TiS (P6₃/mmc)
functional: DFT-r2SCAN
remark: doubtful: it includes the strain energy of another functional's geometry
energy relative to the R3̄m phase: -75.01 meV per atom

Zr6CN3 (R3), +1.5% uniaxial strain along [0001]
functional: DFT-PBE
V/N: 14.9 A^3/atom

KTlTeCl₆ (P4₂/mmc)
functional: DFT (LDA)
energy relative to the ordered F4̄3m structure: 0.390 meV per atom

HfZrS₄ (I4₁/a)
functional: DFT-PBEsol
V/N: 20.0 A^3/atom

Au3NiCu4Sn4 (Amm2)
functional: SevenNet-l3i5 (machine-learned potential)
isotropic shear modulus μ (Hill approximation): 19.09 GPa
isotropic Young's modulus in the Voigt–Reuss–Hill (VRH) scheme: 53.78 GPa
polycrystalline Poisson's ratio ν (Hill average): 0.408
longitudinal wave velocity of the polycrystalline aggregate: 3.409 km s⁻¹
shear sound speed (polycrystalline): 1.341 km s⁻¹
θ_D^el: 172.8 K

ScInAl₂N₄ (Cmmm)
functional: DFT-PBEsol
V/N: 10.3 A^3/atom

Sr₂GaNbN₄ (P4mm)
functional: PET-OMat-S (machine-learned potential)
V/N: 15.5 A^3/atom

Sb₄Si₃O₁₂ (I4̄3d)
functional: DFT (LDA)
V/N: 13.6 A^3/atom

cubic LaTiO₃, pressure: 4 GPa
functional: DFT-r2SCAN
density of states within about 0.2 eV of the Fermi energy: 0.349 states/eV per atom

SrY₂SnO₆ (R32)
functional: PW91
remark: doubtful
directional harmonic mean hole mass ⟨1/m_h*⟩⁻¹: 2.435 m_0

c-Na₃SbS₄, -1% [111] uniaxial strain
functional: GW (G₀W₀@PBE)
theoretical minimum direct band gap: 3.400 eV

AlBN₂ (P6̄m2), pressure: 4.5 GPa
functional: PBE+D3(BJ)
cell length a: 2.853 Å
c-axis length: 6.149 Å
theoretical density: 2.522 g/cm^3
mean nearest-neighbor separation: 1.647 Å
minimum first-shell coordination distance d_min of Al: 1.647 Å
maximum first-shell bond length around aluminum: 1.647 Å